Simulation summary

| crystal | symmetry | case | method | result |
|---|---|---|---|---|
| AuBa6Se2I3 | C2/m | Au-197 Mossbauer data | r2SCAN+rVV10 | electric quadrupole splitting at the gold nucleus -0.08 mm/s; zz component of the Au electric-field-gradient tensor in its principal axis system -0.74 ×10²¹ V/m²; EFG asymmetry parameter η at the Au site 0.36 |
| Ir4CaSi2 | P4_2/mnm | Ir-193 Mossbauer data | r²SCAN | electric quadrupole splitting at the iridium nucleus -2.45 mm/s; zz component of the Ir electric-field-gradient tensor in its principal axis system -15.9 ×10²¹ V/m²; EFG asymmetry parameter η at the Ir site 0.13 |
| IrNi12Ge3 | P4/mmm | Ir-193 Mossbauer data | r²SCAN | electric quadrupole splitting at the iridium nucleus -0.80 mm/s; zz component of the Ir electric-field-gradient tensor in its principal axis system -5.22 ×10²¹ V/m²; EFG asymmetry parameter η at the Ir site 0.00 |
| IrCo | Pmma | Ir-193 Mossbauer data | r²SCAN | electric quadrupole splitting at the iridium nucleus -1.36 mm/s; zz component of the Ir electric-field-gradient tensor in its principal axis system -8.45 ×10²¹ V/m²; EFG asymmetry parameter η at the Ir site 0.53 |
| IrNi2ZnO6 | R3 | Ir-193 Mossbauer data | r²SCAN | electric quadrupole splitting at the iridium nucleus 1.12 mm/s; zz component of the Ir electric-field-gradient tensor in its principal axis system 7.26 ×10²¹ V/m²; EFG asymmetry parameter η at the Ir site 0.00 |
| ZrAgAu2 | Pmmn | 197Au Mössbauer spectrum | r²SCAN | electric quadrupole splitting at the gold nucleus 0.75 mm/s; zz component of the Au electric-field-gradient tensor in its principal axis system 7.00 ×10²¹ V/m²; EFG asymmetry parameter η at the Au site 0.30 |
| IrMgLiH6 | P-43m | Ir-193 Mossbauer data | r²SCAN | electric quadrupole splitting at the iridium nucleus -0.18 mm/s; zz component of the Ir electric-field-gradient tensor in its principal axis system -1.20 ×10²¹ V/m²; EFG asymmetry parameter η at the Ir site 0.00 |
| IrPd8Pt2 | C2/m | 193Ir Mössbauer spectrum | r²SCAN | electric quadrupole splitting at the iridium nucleus -0.33 mm/s; zz component of the Ir electric-field-gradient tensor in its principal axis system -2.07 ×10²¹ V/m²; EFG asymmetry parameter η at the Ir site 0.56 |
| AuBa3 | Pnma | Au-197 Mossbauer data | r²SCAN | electric quadrupole splitting at the gold nucleus 2.14 mm/s; zz component of the Au electric-field-gradient tensor in its principal axis system 20.1 ×10²¹ V/m²; EFG asymmetry parameter η at the Au site 0.20 |
| Cr2CoIr | P4/mmm | 193Ir Mössbauer spectrum | r²SCAN | electric quadrupole splitting at the iridium nucleus 0.78 mm/s; zz component of the Ir electric-field-gradient tensor in its principal axis system 4.41 ×10²¹ V/m²; EFG asymmetry parameter η at the Ir site 0.97 |
| Y3IrI3 | P21/m | 193Ir Mössbauer spectrum | r2SCAN+rVV10 | electric quadrupole splitting at the iridium nucleus -3.21 mm/s; zz component of the Ir electric-field-gradient tensor in its principal axis system -20.4 ×10²¹ V/m²; EFG asymmetry parameter η at the Ir site 0.36 |
| AuAgTi | P4/nmm | Au-197 Mossbauer data | r²SCAN | electric quadrupole splitting at the gold nucleus -2.12 mm/s; zz component of the Au electric-field-gradient tensor in its principal axis system -20.0 ×10²¹ V/m²; EFG asymmetry parameter η at the Au site 0.00 |
| Ir2LaP2 | I4/mmm | Ir-193 Mossbauer data | r²SCAN | electric quadrupole splitting at the iridium nucleus 0.88 mm/s; zz component of the Ir electric-field-gradient tensor in its principal axis system 5.71 ×10²¹ V/m²; EFG asymmetry parameter η at the Ir site 0.00 |
| La2IrGa3 | Fmmm | 193Ir Mössbauer spectrum | r²SCAN | electric quadrupole splitting at the iridium nucleus 6.96 mm/s; zz component of the Ir electric-field-gradient tensor in its principal axis system 45.1 ×10²¹ V/m²; EFG asymmetry parameter η at the Ir site 0.02 |
| AlZnAu2 | C2/m | Au-197 Mossbauer data | r²SCAN | electric quadrupole splitting at the gold nucleus 0.30 mm/s; zz component of the Au electric-field-gradient tensor in its principal axis system 2.48 ×10²¹ V/m²; EFG asymmetry parameter η at the Au site 0.97 |
| AuPt3Y2Ge4 | P-4m2 | Au-197 Mossbauer data | r²SCAN | electric quadrupole splitting at the gold nucleus -0.58 mm/s; zz component of the Au electric-field-gradient tensor in its principal axis system -5.43 ×10²¹ V/m²; EFG asymmetry parameter η at the Au site 0.00 |
| CaIrGe3 | I4mm | 193Ir Mössbauer spectrum | r²SCAN | electric quadrupole splitting at the iridium nucleus -0.29 mm/s; zz component of the Ir electric-field-gradient tensor in its principal axis system -1.87 ×10²¹ V/m²; EFG asymmetry parameter η at the Ir site 0.00 |
| Zr2Pt2Au | P4/mbm | 197Au Mössbauer spectrum | r²SCAN | electric quadrupole splitting at the gold nucleus 2.47 mm/s; zz component of the Au electric-field-gradient tensor in its principal axis system 23.3 ×10²¹ V/m²; EFG asymmetry parameter η at the Au site 0.00 |
| Au2Mg4Ba | P4_2/mnm | Au-197 Mossbauer data | r²SCAN | electric quadrupole splitting at the gold nucleus 2.12 mm/s; zz component of the Au electric-field-gradient tensor in its principal axis system 19.5 ×10²¹ V/m²; EFG asymmetry parameter η at the Au site 0.39 |
| In2Ir2La5 | Cmce | Ir-193 Mossbauer data | r²SCAN | electric quadrupole splitting at the iridium nucleus -5.98 mm/s; zz component of the Ir electric-field-gradient tensor in its principal axis system -37.0 ×10²¹ V/m²; EFG asymmetry parameter η at the Ir site 0.54 |
| IrMnAgCl6 | P-31c | Ir-193 Mossbauer data | r²SCAN | electric quadrupole splitting at the iridium nucleus -0.05 mm/s; zz component of the Ir electric-field-gradient tensor in its principal axis system -0.34 ×10²¹ V/m²; EFG asymmetry parameter η at the Ir site 0.00 |
| Ir5AuZn6 | Immm | 197Au Mössbauer spectrum | r²SCAN | electric quadrupole splitting at the gold nucleus -0.57 mm/s; zz component of the Au electric-field-gradient tensor in its principal axis system -4.78 ×10²¹ V/m²; EFG asymmetry parameter η at the Au site 0.87 |
| AuCu4Pd7 | P-3m1 | Au-197 Mossbauer data | r²SCAN | electric quadrupole splitting at the gold nucleus -0.09 mm/s; zz component of the Au electric-field-gradient tensor in its principal axis system -0.81 ×10²¹ V/m²; EFG asymmetry parameter η at the Au site 0.00 |
| IrCa2B | R3m | Ir-193 Mossbauer data | r2SCAN+rVV10 | electric quadrupole splitting at the iridium nucleus -0.34 mm/s; zz component of the Ir electric-field-gradient tensor in its principal axis system -2.23 ×10²¹ V/m²; EFG asymmetry parameter η at the Ir site 0.00 |